DFT results

crystal & symmetry & system & method & remark & result \\
\hline
Ag & Fm-3m & interstitial F, under 1 bar each of HF and H2, if no compound forms & RPBE on rescaled r²SCAN geometries & not checked against measurements & log10 of the solubility in F atoms per host atom (100 °C) -28.7; log10 of the solubility in F atoms per host atom (400 °C) -17.9; log10 of the solubility in F atoms per host atom (800 °C) -12.8 \\
a-InGaZnO$_4$ & - & O atom (bonded to 2 Ga; to 1 In and 2 Ga without the defect; 3.15 Å from the defect) at an O vacancy (charge +2; the missing O was bonded to 2 Ga and 1 Zn; nearest metals Zn at 1.9 Å, Ga at 2.1 Å, Ga at 2.7 Å, In at 3.6 Å and Ga at 3.8 Å) & HSE06 on r²SCAN geometries & such values missed their lab check; a learned potential made the glass; includes a lasting rearrangement of the glass & quadrupole coupling C_Q of ¹⁷O 5.55 MHz \\